Simulation summary

AlSb | DFT-r2SCAN | magnetization M: 0.00 Bohr magnetons per atom
La2Pt2O7 (Fd-3m) | DFT-r2SCAN | cell volume per atom: 13.3 Å³ per atom
AgTaN$_{2}$ (I$\bar{4}$2d) | DFT-r2SCAN | shear modulus G: 29 GPa | E-modulus: 80 GPa
Aurivillius-phase Bi$_{2}$W$_{2}$O$_{9}$ (Pbcn), neutral oxygen-site vacancy (VO), O-rich regime | DFT-r2SCAN | formation energy E$_{f}$: 3.89 eV
VReO$_{4}$(20$\bar{1}$) slab (C2/m) | DFT-r2SCAN | surface energy σ: 1.08 J m⁻²
BiZr$_{2}$O$_{2}$ (P$\bar{3}$m1) | r2SCAN+rVV10 | crystallographic density D$_{x}$: 8.39 g/cm3 | decomposition energy (negative if stable): 241 meV atom⁻¹ | cohesive energy: 6.29 eV/atom | Fermi-level density of states: 0.37 per eV per atom
Au$_{3}$(BN$_{4}$O$_{12}$)(NO$_{2}$)$_{4}$(NO$_{3}$)$_{12}$ (P$\bar{1}$) | HSE06+D3 | formation energy from the elements: -0.17 eV/atom
ScAl7N8 (Cm), (001) surface | r2SCAN+rVV10 | electron affinity χ from a semilocal functional: 0.96 eV | IE (semilocal DFT): 5.59 eV
Y$_{2}$IrGa$_{8}$(112) slab (P4/mmm) | DFT-r2SCAN | surface energy σ: 1.07 J m⁻²
TaNi$_{2}$Ru(010) slab (Cmcm) | DFT-r2SCAN | surface energy σ: 2.57 J m⁻²
Sr$_{2}$Pd$_{2}$Sn (C2/c) | r2SCAN+rVV10 | crystallographic density D$_{x}$: 6.71 g/cm3 | cohesive energy: 4.01 eV/atom | Fermi-level density of states: 0.647 per eV per atom
Li3Ni4Si2 (P-3m1) | DFT-r2SCAN | shear modulus G: 61 GPa | E-modulus: 155 GPa
PtAu$_{2}$Sn$_{4}$ (R$\bar{3}$m) | r2SCAN+rVV10 | average surface energy of the equilibrium crystal shape: 0.80 J m⁻² | percentage of total facet area from the dominant form in the equilibrium morphology: 34 % | flatness of the crystal's equilibrium form: 1 | crystal elongation from the Wulff construction: 1.12 | sphericity (Wulff construction): 0.95 | energy of formation of a 5 nm nanocrystal: -0.075 eV/atom
PbTi$_{2}$SnO$_{6}$ (P4mm) | DFT-r2SCAN | cell volume per atom: 13.4 Å³ per atom
Nd$_{11}$Ir$_{4}$Tl$_{9}$ (Cmmm) | DFT-r2SCAN | crystallographic density D$_{x}$: 10.82 g/cm3 | decomposition energy (negative if stable): -32 meV atom⁻¹ | Fermi-level density of states: 0.60 per eV per atom
In$_{11}$GaW$_{12}$O$_{48}$ (Cmmm) | r2SCAN+U | cell volume per atom: 12.0 Å³ per atom
CdInPSe (R3m), silver substitutional on indium (AgIn) | r2SCAN+rVV10, against HSE06's band edges | donor level below the CBM: 1.17 eV | acceptor level above the VBM: 0.31 eV | distance of the deepest charge transition level from the closer band edge: 0.61 eV
CdAs$_{4}$ (P2$_{1}$/c) | r2SCAN+rVV10 | magnetization M: 0.00 Bohr magnetons per atom
La$_{3}$PS$_{2}$ (Immm), nonmagnetic calculation | DFT-r2SCAN | cell volume per atom: 26.3 Å³ per atom
β-Ca$_{2}$SiO$_{4}$ (P2$_{1}$/c) | G0W0 from r2SCAN, before the exciton | computed QP gap E$_{g}$ (G₀W₀, no e–h interaction): 7.85 eV
AgMg$_{2}$InTe$_{4}$ (I$\bar{4}$2m) | mBJ | computed minimum direct gap minus fundamental gap with the modified Becke–Johnson potential: 0.00 eV
YHf$_{3}$N$_{4}$ (P6$_{3}$/mmc), interstitial magnesium atom (Mg$_\text{i}$) | DFT-r2SCAN | binding energy (BE) of one additional Mg atom: -8.26 eV | voltage for inserting one magnesium atom: -4.13 V | ΔV on adding one Mg atom: 18.0 Å3 | Mg-induced change in net cell magnetic moment (one atom added): 0.00 μ_B
Mn$_{3}$Pd$_{7}$(511) slab (Cmmm) | RPBE | DFT (RPBE) adsorption energy for H*: -0.26 eV
layered perovskite Pr$_{2}$Ti$_{2}$O$_{7}$ | DFT-HSE06 (remark: 4f levels left out) | computed band gap: 4.60 eV